First-principles data

titanium disilicide in #70, S interstitial migration, at the energy minimum S displaces one Si atom and sits on its lattice site
functional: RPBE on rescaled r²SCAN geometries
remark: not checked against measurements
migration barrier for diffusion in three dimensions (without zero-point energy): 1.10 eV
migration barrier for diffusion in three dimensions (with zero-point energy from r2SCAN): 1.09 eV